First-principles data

Task: estimate the TPSS result for trigonal barium disilicide.
Answer: average DOS within approximately ±0.4 eV of the Fermi level 0.308 states/eV per atom

Q: What does MACE-MPA-0 (machine-learned potential) give for a neutral Hf vacancy in HfCoNi4 (F-43m) (24-atom cell, from the pure elements)?
A: The defect formation enthalpy ΔH_f is 5.1 eV.

Q: What does HSE03 give for a neutral indium antisite on the gold site (In(Au)) (11-fold site) in CoPdAu2In (No. 156) (30 atoms per supercell)?
A: The average DOS within approximately ±0.4 eV of the Fermi level is 0.389 states/eV per atom, the spin polarisation near the Fermi level is -1.03 %, the net spin magnetisation per cell is 0.141 μ_B and the largest atomic spin magnetic moment is 2.166 μ_B.

Task: estimate the optB88-vdW result for the (110) surface of MgPtPdAl (F-43m) (4.4 Å film).
Answer: average DOS within approximately ±0.2 eV of the Fermi level 0.432 states/eV per atom

Task: estimate the HSE06 hybrid DFT result for Ag2ZnIn2S5(010) (No. 8) (7.9 Å slab).
Answer: calculated minimum vertical band gap 2.044 eV

Task: estimate the HSE06 hybrid DFT result for KTlS(100) (No. 11) (22.2 Å slab).
Answer: calculated minimum vertical band gap 2.376 eV

Q: What does r2SCAN meta-GGA give for arsenic at the silicon position (As(Si)) in HfRh4Zn2Si (No. 123) (1 of 4 replaced)?
A: The ΔE_sub is 1.4 eV.

Q: What does HISS+SOC give for Sr2OTe(110) (No. 63) (4.1 Å slab)?
A: The electron affinity χ is 1.8 eV.

Task: estimate the r2SCAN+rVV10 result for Cs4FeO3 (P-1).
Answer: largest atomic spin magnetic moment 3.265 μ_B

Q: What does DFT (PBEsol) give for a thin (110)-oriented layer of Pt8Pd (parent-cubic {100} orientation, thickness of about 12 Å, with replacement of the outermost platinum by nickel)?
A: The E_vac − E_F is 4.8 eV.

Task: estimate the SevenNet-l3i5 (machine-learned potential) result for chlorine at the oxygen position (Cl(O)) (site 3 of 4) in La-123 (Ba2LaCu3O7) (No. 99) (1 of 28 replaced).
Answer: ΔE_sub 1.3 eV

Task: estimate the BEEF-vdW result for a neutral Ni vacancy in NiCu3 (P4/mmm) (32-atom cell, Ni-rich) (remark: doubtful: it includes the strain energy of another functional's geometry).
Answer: defect formation enthalpy ΔH_f 1.0 eV

Task: estimate the r2SCAN meta-GGA result for a neutral oxygen interstitial (O(i)) in rhombohedral sodium azide (32 atoms per supercell).
Answer: net spin magnetisation per cell 2 μ_B

Q: What does r2SCAN meta-GGA give for cesium at the barium position (Cs(Ba)) (next to 4 Cl and 2 Si) in Ba4SiCl4 (No. 12) (1 of 12 replaced)?
A: The lattice constant a is 16.12 Å, the b is 4.635 Å, the c is 11.54 Å, the avg. dopant–NN distance (6 neighbors) is 3.540 Å and the atomic volume change ΔΩ/Ω_0 is 1.051 %.

Task: estimate the r2SCAN meta-GGA result for Cu substituting for Ni in Ba3NiO4 (R-3c) (1 in 4) (remark: doubtful: the run may have ended in a false, metastable or unconverged electronic or spin state).
Answer: calculated width of the largest electronic gap close to E_F 1.153 eV and calculated gap between the highest occupied and lowest unoccupied levels 0.000 eV

Task: estimate the r2SCAN+D3(BJ) result for PdNb2S3Se3 (No. 8).
Answer: average DOS within approximately ±0.2 eV of the Fermi level 0.159 states/eV per atom

Task: estimate the MS0 result for Al4Se3STe2 (Cm).
Answer: m_h* (harmonic average over directions) 1.680 m_0 and energy of mixing ΔE_mix (reference states: Al2Se2Te and Al2S2Te, both in space group I41md) 1.237 meV per atom

Q: What does DFT (PBEsol) give for Mg6CoNiAu4 (No. 139) (remark: doubtful: it relaxed to a cell whose proportions differ from the given one's by over 8%)?
A: The average DOS within approximately ±0.4 eV of the Fermi level is 0.460 states/eV per atom, the spin polarisation near the Fermi level is -16.98 %, the largest atomic spin magnetic moment is 0.553 μ_B and the energy of mixing ΔE_mix (reference states: Mg3NiAu2 and Mg3CoAu2, both in space group P4/mmm) is 1.736 meV per atom.

Q: What does HSE06 hybrid DFT give for K substituting for Cs in CsCl2 (I4/mmm) (1 in 10)?
A: The lattice constant a is 4.829 Å, the c is 21.61 Å, the avg. dopant–NN distance (9 neighbors) is 3.737 Å and the atomic volume change ΔΩ/Ω_0 is -2.050 %.

Q: What does DFT (PBEsol) give for SbGaS2Te(010) (No. 9) (13.9 Å slab)?
A: The surface energy per unit area is 0.1 J/m^2.

Q: What does DFT-LDA give for the (110) surface of Zr3Ni2Si4 (C2/m) (10.8 Å film)?
A: The E_vac − E_F is 3.6 eV.

Task: estimate the r2SCAN meta-GGA result for a neutral ruthenium antisite on the copper site (Ru(Cu)) in SrRuCuO5 (No. 15) (32 atoms per supercell).
Answer: average nearest-neighbor outward relaxation at the defect site -0.073 Å and displacement d_max of the most displaced host atom 0.241 Å

Task: estimate the TASK result for a thin (001)-oriented layer of ScHfNi (thickness t ≈ 8 Å (ordered-cell indices)).
Answer: E_vac − E_F 2.4 eV

Task: estimate the DFT (PBEsol) result for a neutral hydrogen interstitial (H(i)) in Ba2AuP (No. 166) (28 atoms per supercell) (remark: doubtful).
Answer: net spin magnetisation per cell 0.249 μ_B and largest atomic spin magnetic moment 0.007 μ_B